{"compound": "MnHg3Se4", "space_group": "P-43m", "system": "spins alternating (111) planes", "method": "DFT (PBEsol)", "V/N [Å^3/atom]": 28}